Calculated properties

When La2Rh3AuSb4 in C222 is calculated with DFT-r2SCAN, the density of states within about 0.4 eV of the Fermi energy is 0.460 states/eV per atom.

When V_Ni^× in AlNiRuTi in F-43m (32-atom cell) is calculated with DFT-r2SCAN, the density of states within about 0.4 eV of the Fermi energy is 0.533 states/eV per atom.